Simulation summary

an optimally tuned hybrid with spin-orbit coupling run on ZnHfN2 (P3m1) finished: calculated band-gap energy = 3.33 eV
r2SCAN+rVV10 run on lithium aluminum disulfide (I-42d) finished: calculated band-gap energy = 3.93 eV
HSE06 hybrid DFT run on magnesium metasilicate (Pbca) finished: calculated band-gap energy = 6.77 eV; vs observed: band gap = 8.8 eV (enstatite, 300 K, normal-incidence specular reflectance)
DFT (PBE) run on NaCaCd2 (Fm-3m) finished: calculated band-gap energy = 0.00 eV
HSE06 hybrid DFT run on aluminum orthoarsenate (I-4) finished: calculated band-gap energy = 6.59 eV
DFT (PBE) run on Au3Tl2Bi (P-6m2) finished: calculated band-gap energy = 0.00 eV
HSE06 hybrid DFT run on Pb2OSe (P2_1/m) finished: calculated band-gap energy = 1.82 eV
HSE06 hybrid DFT run on β-trilithium antimonide finished: calculated band-gap energy = 1.20 eV; vs observed: band gap = 1.25 eV (β)
HSE06 hybrid DFT run on KSbTe (P4/nmm) finished: calculated band-gap energy = 0.00 eV
HSE06 hybrid DFT run on ScSeI (Pmmn) finished: calculated band-gap energy = 2.27 eV
HSE06 hybrid DFT run on K2NiTe4 (I4/m) finished: calculated band-gap energy = 0.62 eV
HSE06 hybrid DFT run on NaO2H (P2_1) finished: calculated band-gap energy = 5.06 eV
DD-r2SCANH run on LiBe2AlS4 (I-4) finished: calculated band-gap energy = 4.90 eV
HSE06 hybrid DFT run on Ba2ScO3F (I4mm) finished: calculated band-gap energy = 5.04 eV
r2SCAN+rVV10 run on KInIBr3 (Pm) finished: calculated band-gap energy = 3.12 eV
HSE06 hybrid DFT run on Cs3BAs2 (P21/c) finished: calculated band-gap energy = 2.30 eV; vs observed: Cs3BAs2 (monoclinic): band gap = 1.8 eV (single crystal)